Relaxed structures from a DFT study of these cases:
- C on Ga's site with added H near the interface of Al2O3 on GaN(0001)
- C on Ga's site near the interface of Al2O3 on GaN(0001)

They can include metastable forms and reference structures, such as a clean host or a free molecule. Learned potentials proposed many of the starting structures, and made any amorphous part.

A periodic cell (Al52CGa74H5N75O79, charge +1, net moment 1 μB), relaxed in r2SCAN:
286
Lattice="11.4785 0 0 -0.4415 11.47 0 -0.3313 -0.3754 23.6772" pbc="T T T"
N 0.789 10.104 0.045
N 8.729 2.472 0.116
N 2.517 4.02 0.099
N 10.949 4.807 0.144
N 7.855 5.513 0.053
N 0.329 1.707 0.201
N 4.737 6.279 0.19
N 6.952 8.568 0.167
N 3.893 9.375 0.205
N 6.522 0.183 0.251
N 1.677 7.079 0.275
N 10.04 7.848 0.297
N 9.145 10.903 0.29
Ga 5.144 1.497 0.693
Ga 2.153 2.205 0.717
Ga 7.344 3.754 0.686
Ga 10.462 3.026 0.776
Ga 4.306 4.48 0.77
Ga 1.219 5.262 0.825
Ga 9.566 6.026 0.821
Ga 6.548 6.764 0.789
Ga 3.472 7.589 0.849
Ga 0.334 8.376 0.848
Ga 5.655 9.839 0.849
Ga 2.536 10.641 0.76
Ga 10.957 11.354 0.801
Ga 8.285 0.747 0.854
Ga 8.677 9.096 0.896
N 5.158 1.454 2.693
N 2.104 2.216 2.691
N 10.482 3 2.724
N 7.378 3.75 2.692
N 4.295 4.507 2.736
N 2.523 10.635 2.73
N 10.934 11.399 2.741
N 8.262 0.713 2.781
N 1.218 5.292 2.771
N 9.6 6.047 2.776
N 6.516 6.804 2.754
N 3.421 7.584 2.795
N 0.343 8.355 2.788
N 8.71 9.102 2.823
N 5.624 9.867 2.793
Ga 6.488 0.201 3.383
Ga 3.407 0.939 3.377
Ga 0.333 1.725 3.356
Ga 8.709 2.503 3.376
Ga 5.625 3.227 3.35
Ga 2.535 3.993 3.373
Ga 10.926 4.773 3.396
Ga 7.83 5.518 3.377
Ga 4.75 6.288 3.378
Ga 1.653 7.074 3.432
Ga 10.057 7.832 3.42
Ga 6.941 8.586 3.422
Ga 3.843 9.38 3.414
Ga 0.771 10.143 3.411
Ga 9.156 10.907 3.394
N 6.482 0.192 5.338
N 0.321 1.74 5.296
N 8.716 2.491 5.333
N 5.621 3.221 5.32
N 2.523 4.002 5.336
N 10.925 4.783 5.348
N 7.845 5.538 5.339
N 4.747 6.301 5.34
N 9.136 10.904 5.327
N 3.378 0.91 5.367
N 1.638 7.089 5.405
N 10.082 7.852 5.395
N 6.943 8.606 5.374
N 3.821 9.381 5.395
N 0.734 10.158 5.353
Ga 4.299 4.503 5.936
Ga 11.329 -0.023 6.014
Ga 8.258 0.703 5.964
Ga 5.145 1.442 5.97
Ga 2.065 2.215 5.973
Ga 10.486 2.994 5.977
Ga 7.388 3.753 5.964
Ga 1.204 5.281 5.991
Ga 9.611 6.062 5.983
Ga 6.522 6.809 5.965
Ga 3.427 7.572 5.987
Ga 8.731 9.127 5.973
Ga 5.608 9.886 5.98
Ga 0.355 8.42 6.051
Ga 2.448 10.607 6.054
N 11.254 0.048 7.873
N 8.209 0.704 7.919
N 5.071 1.396 7.929
N 2.06 2.2 7.935
N 10.478 3.036 7.935
N 7.383 3.761 7.923
N 4.303 4.496 7.883
N 9.645 6.12 7.941
N 6.547 6.827 7.918
N 3.456 7.55 7.948
N 8.759 9.121 7.925
N 1.208 5.281 7.965
N 5.605 9.885 7.954
N 0.529 8.56 8.113
N 2.293 10.402 8.142
Ga 8.723 2.471 8.521
Ga 5.6 3.202 8.511
Ga 2.556 3.971 8.534
Ga 4.791 6.267 8.498
Ga 6.989 8.626 8.511
Ga 9.181 10.932 8.52
Ga 6.468 0.218 8.564
Ga 3.293 0.875 8.605
Ga 0.285 1.682 8.569
Ga 10.892 4.792 8.586
Ga 7.865 5.556 8.561
Ga 1.712 7.042 8.599
Ga 10.116 7.905 8.602
Ga 3.887 9.309 8.598
C 1.108 9.75 8.767
N 0.84 9.94 10.204
N 5.624 3.22 10.445
N 4.789 6.289 10.422
N 6.502 0.304 10.528
N 3.378 0.897 10.546
N 8.752 2.474 10.473
N 2.602 3.954 10.496
N 7.817 5.535 10.527
N 10.107 7.746 10.54
N 7.046 8.645 10.46
N 9.19 10.877 10.482
N 0.336 1.632 10.58
N 10.865 4.741 10.565
N 1.678 6.959 10.567
N 3.707 9.272 10.57
Ga 7.387 3.718 11.043
Ga 1.207 5.16 11.017
Ga 10.486 2.927 11.138
Ga 4.376 4.524 11.075
Ga 6.505 6.847 11.089
Ga 3.432 7.432 11.128
Ga 8.853 9.095 11.082
Ga -0.5 11.242 11.075
Ga 8.347 0.73 11.168
Ga 5.104 1.517 11.202
Ga 2.095 2.2 11.168
Ga 0.367 8.204 11.235
Ga 6.084 10.054 11.219
Ga 2.427 10.614 11.151
Ga 9.54 6.014 11.286
H 4.285 9.438 11.401
H 8.302 0.534 12.695
O 1.141 4.974 12.848
O 6.554 7.4 12.834
O 5.249 9.98 12.83
O 7.316 3.326 12.862
O 4.81 4.777 12.903
O 3.858 7.462 12.911
O 9.052 8.926 12.908
O -0.17 10.556 12.855
O 4.704 1.962 12.99
O 1.846 2.399 13
O 2.52 10.788 13.017
O 10.414 2.988 13.074
O 9.018 6.114 13.133
O 0.225 7.783 13.133
Al 8.115 7.645 13.671
Al 5.627 3.318 13.756
Al 0.552 3.524 13.79
Al 5.255 8.365 13.832
Al 8.747 2.907 13.875
Al 0.856 6.327 13.94
Al 4.035 6.016 13.95
Al 10.563 9.122 14.032
Al 4.07 10.96 13.993
Al 1.085 11.065 14.178
Al 2.955 2.346 14.412
O 8.679 1.329 14.716
O -0.27 5.204 14.837
O 2.432 6.165 14.777
O 6.95 8.633 14.842
Al 9.355 5.731 14.917
O 5.614 0.448 14.988
O 0.428 0.739 15.046
O 4.141 3.63 14.975
O 4.226 9.438 14.957
O 3.17 0.664 15.105
O 5.078 6.863 15.069
O 9.656 7.622 15.082
O 9.452 10.238 15.135
O 6.667 2.973 15.226
O 8.977 4.017 15.173
O 0.683 9.586 15.162
Al 10.162 0.488 15.327
O 1.447 3.065 15.316
Al 7.075 1.172 15.587
O 7.526 5.949 15.624
Al 7.984 9.639 15.913
Al 6.507 7.327 16.134
Al 7.469 4.224 16.287
Al 4.572 0.835 16.497
Al 2.417 6.496 16.518
Al 0.677 1.959 16.583
Al -0.159 5.083 16.647
O 7.323 11.103 16.551
Al 4.346 3.968 16.714
Al 4.071 9.166 16.66
O 10.385 1.437 16.784
O 2.586 8.227 16.81
O 9.72 5.828 16.934
O 0.733 6.533 16.893
Al 0.964 9.092 16.85
Al 9.624 7.612 17.03
O 7.974 8.273 17.057
O 6.196 1.431 17.2
O 3.849 2.353 17.246
O 5.33 8.066 17.346
O 5.928 4.53 17.357
O 3.225 5.21 17.409
O 10.752 8.933 17.406
O 0.019 3.548 17.471
O 4.003 10.761 17.455
O 8.529 3.812 17.758
O 1.553 1.358 18.045
Al 9.622 2.463 17.984
Al 7.197 0.363 18.078
O 1.549 9.848 18.441
O 8.546 1.201 18.727
Al 9.059 5.356 18.689
Al 3.311 2.316 18.936
O 9.697 7.225 18.973
Al 5.069 7.689 19.066
Al 10.28 9.331 19.099
Al 1.549 -0.023 19.178
Al 5.891 4.645 19.191
O 2.141 3.667 19.329
O 5.928 10.811 19.252
O -0.619 11.04 19.295
Al 0.324 3.496 19.382
O 10.726 4.978 19.398
Al 2.934 5.318 19.381
O 4.649 6.019 19.409
O 3.744 8.829 19.412
O 8.687 10.131 19.356
Al 4.111 10.666 19.368
O 10.608 2.205 19.478
O 1.68 6.647 19.452
O 3.403 0.61 19.592
Al 1.941 8.456 19.643
Al 9.884 0.525 19.686
O 4.802 3.28 19.657
O 7.536 5.208 19.699
Al -0.197 6.678 19.806
O 6.493 8.105 19.943
Al 7.122 9.693 19.876
O 0.108 8.511 20.062
O 1.585 -0.275 21.127
O 6.727 2.104 21.343
O 0.538 3.659 21.309
O 3.048 5.136 21.305
O 3.979 10.629 21.332
O 9.325 0.648 21.412
O 5.799 4.784 21.538
O 10.767 6.323 21.543
O 2.033 8.658 21.468
O 3.403 2.295 21.564
Al 5.231 2.952 21.557
O 8.966 3.871 21.585
O 7.244 9.767 21.645
Al 3.162 0.467 21.684
Al 7.598 5.142 21.654
O 8.014 6.932 21.732
O 10.031 9.276 21.746
O 4.82 7.651 21.752
Al 0.475 9.606 21.77
Al 8.34 2.148 21.905
Al 2.232 3.651 21.887
Al 10.607 4.533 21.944
Al 6.623 8.081 21.902
Al 4.471 5.905 22.004
Al 3.654 9.012 22.026
Al 9.625 7.538 22.146
Al 8.766 10.492 22.148
H 6.217 -0.226 22.907
H -0.019 1.314 22.856
H 1.351 6.732 22.931
N 3.082 0.522 23.663
N 5.251 2.877 23.666

A periodic cell (Al52CGa74H5N75O79, charge +1, net moment 1 μB), relaxed in r2SCAN:
286
Lattice="11.4785 0 0 -0.4415 11.47 0 -0.3313 -0.3754 23.6772" pbc="T T T"
N 0.786 10.103 0.043
N 8.73 2.472 0.112
N 2.516 4.021 0.1
N 10.948 4.807 0.139
N 7.856 5.512 0.054
N 6.522 0.182 0.245
N 0.328 1.708 0.195
N 4.737 6.279 0.19
N 6.952 8.567 0.166
N 3.892 9.375 0.204
N 1.677 7.08 0.274
N 10.04 7.848 0.295
N 9.143 10.902 0.285
Ga 5.143 1.496 0.685
Ga 2.151 2.206 0.711
Ga 7.346 3.752 0.68
Ga 8.286 0.747 0.846
Ga 10.462 3.027 0.77
Ga 4.305 4.479 0.766
Ga 1.217 5.263 0.82
Ga 9.568 6.025 0.815
Ga 6.548 6.762 0.784
Ga 3.472 7.588 0.845
Ga 0.332 8.376 0.842
Ga 5.654 9.838 0.841
Ga 2.533 10.641 0.753
Ga 10.954 11.356 0.793
Ga 8.677 9.096 0.889
N 5.157 1.452 2.685
N 2.102 2.219 2.687
N 10.482 3.002 2.72
N 7.381 3.747 2.687
N 4.297 4.505 2.737
N 2.519 10.637 2.724
N 10.93 11.402 2.734
N 8.262 0.714 2.773
N 1.219 5.294 2.769
N 9.604 6.047 2.774
N 6.519 6.8 2.753
N 3.422 7.582 2.797
N 0.342 8.355 2.783
N 8.71 9.103 2.817
N 5.623 9.866 2.786
Ga 5.63 3.221 3.339
Ga 6.489 0.201 3.372
Ga 3.404 0.942 3.367
Ga 0.332 1.726 3.353
Ga 8.712 2.501 3.372
Ga 2.533 3.994 3.367
Ga 10.928 4.772 3.393
Ga 7.837 5.513 3.368
Ga 4.753 6.286 3.367
Ga 1.649 7.077 3.427
Ga 10.056 7.834 3.415
Ga 6.943 8.586 3.411
Ga 3.841 9.385 3.403
Ga 0.765 10.146 3.401
Ga 9.154 10.908 3.389
N 6.484 0.19 5.323
N 0.321 1.743 5.294
N 8.721 2.487 5.33
N 5.63 3.212 5.312
N 2.524 4.007 5.335
N 10.934 4.784 5.348
N 7.859 5.53 5.331
N 4.756 6.293 5.346
N 0.721 10.164 5.339
N 9.131 10.903 5.322
N 3.374 0.918 5.356
N 1.639 7.098 5.407
N 10.079 7.857 5.392
N 6.942 8.601 5.362
N 3.813 9.384 5.386
Ga 4.305 4.486 5.907
Ga 6.541 6.805 5.936
Ga 3.437 7.568 5.943
Ga 11.319 -0.018 6.013
Ga 8.255 0.7 5.966
Ga 5.144 1.43 5.957
Ga 2.061 2.22 5.974
Ga 10.487 2.995 5.981
Ga 7.396 3.746 5.959
Ga 1.209 5.289 5.994
Ga 9.625 6.066 5.976
Ga 0.346 8.433 6.048
Ga 8.725 9.13 5.976
Ga 5.609 9.886 5.965
Ga 2.431 10.621 6.033
N 11.234 0.061 7.869
N 8.2 0.702 7.917
N 5.063 1.357 7.913
N 2.05 2.225 7.934
N 10.477 3.042 7.938
N 7.388 3.758 7.921
N 4.316 4.421 7.861
N 9.69 6.132 7.936
N 6.617 6.808 7.891
N 3.304 7.692 7.912
N 8.733 9.126 7.925
N 5.594 9.875 7.918
N 1.222 5.299 7.971
N 0.484 8.607 8.113
N 2.231 10.479 8.101
Ga 8.73 2.456 8.536
Ga 5.628 3.108 8.515
Ga 6.969 8.635 8.538
Ga 9.172 10.934 8.538
Ga 6.472 0.193 8.584
Ga 3.272 0.902 8.618
Ga 0.28 1.683 8.581
Ga 2.548 3.981 8.556
Ga 10.913 4.787 8.6
Ga 7.962 5.534 8.567
Ga 5.143 5.916 8.583
Ga 1.606 7.077 8.631
H 3.904 7.256 8.604
Ga 10.09 7.935 8.626
Ga 3.832 9.455 8.576
C 1.086 9.792 8.771
N 0.889 9.959 10.218
N 5.628 3.231 10.438
N 4.808 6.285 10.399
N 6.47 0.248 10.534
N 3.382 0.91 10.55
N 8.741 2.448 10.478
N 2.602 3.964 10.507
N 7.838 5.532 10.522
N 6.989 8.66 10.463
N 3.882 9.348 10.488
N 9.199 10.878 10.492
N 0.338 1.636 10.584
N 10.884 4.749 10.573
N 1.72 7.008 10.582
N 10.091 7.777 10.558
Ga 7.399 3.71 11.049
Ga 1.229 5.197 11.033
Ga 10.476 2.919 11.143
Ga 4.364 4.514 11.108
Ga 6.543 6.867 11.1
Ga 3.504 7.571 11.108
Ga 8.773 9.123 11.105
Ga 5.647 9.919 11.102
Ga -0.484 11.24 11.094
Ga 8.286 0.667 11.18
Ga 5.122 1.509 11.203
Ga 2.096 2.196 11.185
Ga 0.365 8.236 11.249
Ga 2.551 10.581 11.161
Ga 9.559 6.029 11.299
H 8.319 0.589 12.711
O 7.313 3.351 12.869
O 4.807 4.797 12.909
O 1.142 4.994 12.855
O 6.584 7.372 12.85
O 3.897 7.481 12.889
O 9.066 8.935 12.919
O 5.319 9.991 12.901
O -0.146 10.568 12.872
O 4.704 2 12.967
O 1.836 2.418 13.01
O 2.559 10.792 13.029
O 10.406 2.997 13.075
O 9.038 6.114 13.137
O 0.232 7.802 13.142
Al 8.141 7.652 13.684
Al 5.621 3.329 13.761
Al 0.537 3.545 13.795
Al 5.296 8.382 13.831
Al 8.738 2.902 13.879
Al 4.038 6.051 13.943
Al 0.854 6.345 13.95
Al 10.579 9.153 14.032
Al 4.129 10.892 13.973
Al 1.124 11.097 14.203
Al 2.934 2.361 14.43
O 8.665 1.331 14.734
O -0.272 5.204 14.834
O 2.438 6.196 14.773
Al 9.355 5.724 14.923
O 6.967 8.62 14.854
O 5.568 0.469 14.988
O 0.415 0.756 15.045
O 4.134 3.632 14.978
O 4.235 9.413 14.987
O 3.107 0.688 15.135
O 5.09 6.861 15.071
O 9.661 7.616 15.09
O 6.66 2.975 15.227
O 8.979 4.01 15.179
O 0.699 9.612 15.176
O 9.457 10.24 15.152
Al 10.154 0.493 15.331
O 1.427 3.089 15.328
Al 7.049 1.168 15.585
O 7.533 5.943 15.639
Al 7.986 9.638 15.922
Al 6.512 7.321 16.139
Al 7.47 4.219 16.291
Al 4.536 0.834 16.491
Al 2.418 6.497 16.522
O 7.294 11.094 16.547
Al 0.669 1.954 16.584
Al -0.157 5.064 16.643
Al 4.345 3.97 16.715
Al 4.07 9.158 16.681
O 10.38 1.422 16.799
O 2.578 8.225 16.837
O 9.727 5.821 16.943
O 0.739 6.505 16.899
Al 0.973 9.117 16.859
Al 9.632 7.607 17.026
O 7.983 8.273 17.07
O 6.173 1.428 17.198
O 3.836 2.361 17.25
O 5.927 4.528 17.361
O 3.229 5.213 17.415
O 5.333 8.056 17.357
O 10.764 8.923 17.412
O 0.001 3.537 17.482
O 3.989 10.761 17.462
O 8.524 3.809 17.765
Al 9.616 2.458 17.987
Al 7.18 0.363 18.072
O 1.546 1.365 18.058
O 1.552 9.859 18.455
O 8.533 1.194 18.724
Al 9.06 5.353 18.691
Al 3.302 2.319 18.937
O 9.701 7.224 18.98
Al 5.07 7.684 19.074
Al 10.276 9.323 19.101
Al 1.54 -0.018 19.188
Al 5.889 4.643 19.19
O 2.134 3.67 19.335
O 5.921 10.808 19.252
O -0.625 11.034 19.298
Al 0.316 3.486 19.385
O 10.72 4.97 19.419
Al 2.931 5.318 19.38
O 4.648 6.016 19.42
O 3.745 8.827 19.418
O 8.685 10.127 19.361
Al 4.104 10.668 19.367
O 10.595 2.199 19.488
O 1.679 6.647 19.457
O 3.398 0.616 19.602
Al 1.94 8.456 19.643
Al 9.873 0.517 19.681
O 4.798 3.28 19.661
O 7.534 5.207 19.701
Al -0.195 6.675 19.808
O 6.494 8.102 19.949
Al 7.116 9.692 19.874
O 0.109 8.511 20.067
O 1.579 -0.272 21.132
O 6.723 2.102 21.346
O 0.535 3.647 21.315
O 3.043 5.137 21.308
O 3.976 10.63 21.333
O 9.319 0.644 21.41
O 5.798 4.782 21.544
O 10.772 6.325 21.549
O 2.032 8.659 21.47
O 3.402 2.297 21.57
Al 5.228 2.952 21.553
O 8.963 3.87 21.586
O 7.238 9.767 21.645
Al 3.16 0.469 21.679
Al 7.597 5.141 21.65
O 8.014 6.93 21.734
O 10.027 9.274 21.746
O 4.819 7.651 21.755
Al 0.471 9.604 21.765
Al 8.339 2.146 21.899
Al 2.23 3.651 21.885
Al 10.606 4.533 21.934
Al 6.623 8.079 21.899
Al 4.469 5.905 22
Al 3.653 9.013 22.022
Al 9.625 7.537 22.144
Al 8.761 10.49 22.142
H 6.217 -0.227 22.901
H -0.02 1.316 22.851
H 1.352 6.732 22.93
N 3.08 0.522 23.66
N 5.251 2.877 23.667

A periodic cell (Al52CGa74H5N75O79, charge +1, net moment 1 μB), relaxed in r2SCAN:
286
Lattice="11.4785 0 0 -0.4415 11.47 0 -0.3313 -0.3754 23.6772" pbc="T T T"
N 7.856 5.51 0.05
N 0.787 10.1 0.043
N 8.731 2.471 0.111
N 2.516 4.019 0.097
N 10.949 4.804 0.142
N 6.522 0.183 0.243
N 0.329 1.706 0.197
N 4.736 6.277 0.186
N 6.952 8.566 0.162
N 3.893 9.373 0.202
N 1.677 7.077 0.275
N 10.041 7.845 0.296
N 9.144 10.901 0.284
Ga 5.144 1.496 0.685
Ga 2.152 2.204 0.712
Ga 7.345 3.751 0.681
Ga 8.286 0.745 0.846
Ga 10.462 3.024 0.773
Ga 4.305 4.478 0.764
Ga 1.218 5.26 0.822
Ga 9.567 6.023 0.816
Ga 6.548 6.761 0.781
Ga 3.472 7.587 0.843
Ga 0.333 8.374 0.844
Ga 5.656 9.838 0.839
Ga 2.535 10.64 0.753
Ga 10.955 11.353 0.794
Ga 8.677 9.095 0.888
N 5.158 1.455 2.684
N 2.104 2.217 2.688
N 10.484 3.001 2.722
N 7.38 3.749 2.686
N 4.296 4.505 2.731
N 6.521 6.803 2.745
N 2.522 10.637 2.724
N 10.933 11.401 2.735
N 8.265 0.714 2.772
N 1.219 5.292 2.773
N 9.603 6.046 2.773
N 3.423 7.583 2.794
N 0.344 8.354 2.788
N 8.713 9.104 2.815
N 5.626 9.869 2.782
Ga 5.628 3.226 3.343
Ga 6.491 0.205 3.372
Ga 3.409 0.941 3.37
Ga 0.334 1.725 3.353
Ga 8.711 2.502 3.372
Ga 2.538 3.992 3.367
Ga 10.926 4.772 3.393
Ga 7.833 5.516 3.371
Ga 4.757 6.286 3.365
Ga 1.654 7.074 3.425
Ga 10.054 7.832 3.412
Ga 6.944 8.587 3.409
Ga 3.846 9.385 3.4
Ga 0.77 10.147 3.401
Ga 9.156 10.908 3.39
N 6.487 0.201 5.321
N 0.324 1.743 5.295
N 8.72 2.493 5.328
N 5.625 3.224 5.312
N 2.528 4.003 5.335
N 7.853 5.538 5.331
N 4.759 6.299 5.326
N 0.73 10.162 5.345
N 9.137 10.907 5.322
N 3.381 0.914 5.359
N 10.928 4.785 5.351
N 1.642 7.09 5.417
N 10.079 7.855 5.389
N 6.949 8.608 5.356
N 3.824 9.389 5.38
Ga 4.308 4.503 5.929
Ga 3.452 7.579 5.947
Ga 11.325 -0.018 6.015
Ga 8.258 0.706 5.965
Ga 5.15 1.444 5.966
Ga 2.069 2.213 5.973
Ga 10.485 2.992 5.979
Ga 7.392 3.754 5.96
Ga 1.206 5.27 5.975
Ga 9.613 6.066 5.983
Ga 6.535 6.815 5.954
Ga 0.343 8.429 6.022
Ga 8.728 9.134 5.974
Ga 5.621 9.896 5.962
Ga 2.446 10.615 6.041
N 11.255 0.051 7.874
N 8.211 0.707 7.915
N 5.077 1.404 7.918
N 2.063 2.209 7.933
N 10.483 3.041 7.935
N 7.392 3.767 7.915
N 4.311 4.501 7.875
N 9.657 6.132 7.94
N 6.564 6.832 7.899
N 3.483 7.551 7.926
N 8.763 9.128 7.923
N 5.617 9.896 7.912
N 1.216 5.286 7.991
N 0.544 8.568 8.147
N 2.287 10.425 8.107
Ga 1.732 7.061 8.401
Ga 8.723 2.469 8.528
Ga 5.612 3.204 8.511
Ga 2.579 3.966 8.542
Ga 4.822 6.263 8.485
Ga 6.985 8.637 8.521
Ga 9.18 10.939 8.533
Ga 6.471 0.22 8.577
Ga 3.305 0.885 8.606
Ga 0.289 1.685 8.573
Ga 10.88 4.794 8.593
Ga 7.873 5.559 8.558
Ga 10.099 7.916 8.625
Ga 3.887 9.341 8.553
C 1.129 9.774 8.773
N 0.91 9.966 10.214
N 5.629 3.242 10.44
N 4.837 6.293 10.402
N 6.481 0.271 10.532
N 3.394 0.911 10.54
N 8.74 2.457 10.471
N 2.613 3.965 10.498
N 7.849 5.534 10.521
N 6.997 8.671 10.455
N 3.918 9.384 10.473
N 9.206 10.885 10.488
N 0.343 1.645 10.578
N 10.869 4.747 10.564
N 10.088 7.783 10.559
N 1.754 7.022 10.877
Ga 7.397 3.718 11.043
Ga 1.201 5.119 11.024
Ga 10.467 2.912 11.141
Ga 4.387 4.548 11.082
Ga 6.56 6.862 11.077
Ga 3.673 7.62 11.073
Ga 8.765 9.135 11.105
Ga 5.678 9.949 11.1
Ga 2.572 10.588 11.148
Ga -0.479 11.254 11.078
Ga 8.293 0.681 11.174
Ga 5.126 1.527 11.196
Ga 2.109 2.191 11.172
Ga 9.554 6.031 11.3
Ga 0.3 8.33 11.274
H 1.895 7 11.899
H 8.34 0.595 12.704
O 6.58 7.374 12.837
O -0.132 10.515 12.838
O 7.303 3.343 12.864
O 4.794 4.799 12.907
O 1.103 4.974 12.859
O 3.894 7.506 12.893
O 9.066 8.925 12.918
O 5.324 10 12.899
O 4.683 2 12.972
O 1.834 2.403 12.995
O 2.561 10.779 13.018
O 10.396 2.98 13.072
O 9.034 6.107 13.142
O 0.213 7.779 13.166
Al 8.132 7.643 13.676
Al 5.611 3.332 13.757
Al 0.533 3.507 13.794
Al 5.301 8.39 13.83
Al 8.726 2.893 13.875
Al 4.04 6.06 13.932
Al 0.812 6.31 13.987
Al 4.126 10.895 13.972
Al 10.569 9.128 14.052
Al 1.124 11.077 14.19
Al 2.953 2.342 14.4
O 8.658 1.323 14.734
O 2.431 6.186 14.754
O -0.294 5.169 14.852
Al 9.339 5.713 14.931
O 6.967 8.613 14.852
O 5.565 0.469 14.988
O 0.406 0.743 15.009
O 4.132 3.619 14.976
O 4.24 9.416 14.986
O 3.107 0.67 15.123
O 5.084 6.861 15.072
O 9.657 7.607 15.097
O 6.651 2.969 15.224
O 8.962 3.999 15.178
O 0.691 9.602 15.175
O 9.452 10.232 15.15
Al 10.15 0.487 15.32
O 1.436 3.064 15.315
Al 7.044 1.165 15.585
O 7.526 5.935 15.645
Al 7.981 9.633 15.922
Al 6.506 7.316 16.139
Al 7.459 4.207 16.293
Al 4.533 0.829 16.492
Al 2.422 6.493 16.505
O 7.287 11.087 16.544
Al 0.677 1.945 16.573
Al 4.338 3.961 16.71
Al -0.165 5.063 16.656
Al 4.07 9.156 16.679
O 10.388 1.42 16.784
O 2.581 8.22 16.827
O 9.719 5.816 16.949
O 0.735 6.513 16.86
Al 0.969 9.101 16.857
Al 9.624 7.603 17.033
O 7.977 8.269 17.07
O 6.172 1.425 17.2
O 3.834 2.353 17.253
O 5.92 4.519 17.361
O 3.221 5.208 17.406
O 5.331 8.053 17.357
O 10.76 8.917 17.413
O 0.011 3.531 17.479
O 3.987 10.757 17.462
O 8.523 3.799 17.764
O 1.543 1.347 18.044
Al 9.62 2.449 17.978
Al 7.178 0.357 18.07
O 1.549 9.848 18.451
O 8.539 1.184 18.714
Al 9.056 5.343 18.692
Al 3.311 2.315 18.944
O 9.698 7.22 18.983
Al 5.067 7.679 19.073
Al 10.276 9.318 19.103
Al 1.54 -0.026 19.182
Al 5.886 4.637 19.19
O 2.136 3.662 19.332
O 5.92 10.804 19.252
O -0.625 11.028 19.298
Al 0.317 3.481 19.382
O 10.723 4.968 19.406
Al 2.926 5.314 19.374
O 4.643 6.01 19.414
O 1.671 6.642 19.445
O 3.743 8.822 19.417
O 8.684 10.121 19.36
Al 4.103 10.663 19.368
O 10.596 2.193 19.481
O 3.396 0.61 19.6
Al 1.938 8.45 19.642
Al 9.874 0.512 19.68
O 4.801 3.273 19.663
O 7.531 5.202 19.7
Al -0.2 6.671 19.81
O 6.492 8.097 19.947
Al 7.116 9.687 19.872
O 0.107 8.505 20.069
O 1.58 -0.279 21.13
O 6.725 2.1 21.344
O 0.533 3.644 21.311
O 3.039 5.136 21.303
O 3.975 10.626 21.331
O 9.319 0.642 21.407
O 5.796 4.78 21.541
O 10.769 6.318 21.548
O 2.031 8.651 21.469
O 3.4 2.294 21.567
Al 5.229 2.948 21.557
O 8.964 3.867 21.584
O 7.238 9.763 21.642
Al 3.158 0.465 21.678
Al 7.596 5.138 21.651
O 8.014 6.927 21.732
O 10.027 9.27 21.746
O 4.818 7.647 21.751
Al 0.471 9.6 21.766
Al 8.341 2.144 21.9
Al 2.229 3.648 21.883
Al 10.606 4.527 21.94
Al 6.622 8.076 21.897
Al 4.466 5.902 21.997
Al 3.653 9.009 22.021
Al 9.624 7.533 22.144
Al 8.761 10.487 22.141
H 6.218 -0.225 22.898
H -0.019 1.314 22.852
H 1.35 6.729 22.931
N 3.081 0.52 23.659
N 5.251 2.875 23.663
